Computed values

At the r2SCAN level, Bi2PdRhBa [P-1] shows a lattice constant a of 4.912 Å, a lattice constant b of 4.949 Å and a lattice constant c of 10.59 Å.